Simulation summary

Task: estimate the DFT-r2SCAN result for AcCuTeO6 in P312.
Answer: largest spin moment on one atom 1.030 μB

Q: What does DFT (LDA) give for the (110) surface of ZrAg2In in P4mm (6.8 Å film)?
A: The work function is 4.18 eV.

Q: What does r2SCAN+D4 give for a neutral Al vacancy in AlB4P3As2 in R3m (70-atom supercell, referenced to the pure elements)?
A: The formation energy is 0.63 eV.

Task: estimate the r2SCAN+rVV10 result for a Ru-on-Rh substitution in ScRh2NiB in P4/mmm (sublattice concentration 1/12).
Answer: substitution energy 0.81 eV

Task: estimate the PET-OMat-S (machine-learned potential) result for MgCuAs in P63mc.
Answer: lowest optical phonon at the zone centre (negative if imaginary) 91.58 cm⁻¹

Task: estimate the r2SCAN+SOC result for the (10-11) surface of Y4Rh2Au in R-3m (12.4 Å film).
Answer: work function 2.94 eV

Task: estimate the DFT-HSE06 result for a neutral Al vacancy in IrCuAl2 in Fm-3m (32-atom cell, from the pure elements) (remark: doubtful: it includes the strain energy of another functional's geometry).
Answer: formation energy 1.88 eV

Task: estimate the DFT-r2SCAN result for LaPd3RhHg in R3m.
Answer: volume 18.5 Å³ per atom